First-principles data

Task: estimate the HSE06 hybrid DFT result for a complex of Si on the Al site and Zr on the Al site (Si_Al–Zr_Al) in 2H-AlN (charge 0, spin 1, about C1 symmetry, nucleus: Al with 4 N at 1.89 to 1.94 Å, 2.8 Å from the atom with the most spin) (remark: the isotropic part lacks core polarization).
Answer: ²⁷Al principal hyperfine constant A_ii (smallest in magnitude) 1.09 MHz, ²⁷Al principal hyperfine constant A_ii (middle in magnitude) -3.30 MHz and principal ²⁷Al hyperfine coupling of largest magnitude -6.43 MHz

Q: What does HSE06 hybrid DFT give for Be on the Al site (Be_Al) in corundum (Al2O3) (charge +1, spin 1, about C1 symmetry, nucleus: Al with 6 O at 1.84 to 2.02 Å, 1.98 Å from the atom with the most spin) (remark: the isotropic part lacks core polarization)?
A: The ²⁷Al principal hyperfine constant A_ii (smallest in magnitude) is -11.2 MHz, the ²⁷Al principal hyperfine constant A_ii (middle in magnitude) is -11.5 MHz and the principal ²⁷Al hyperfine coupling of largest magnitude is -12.7 MHz.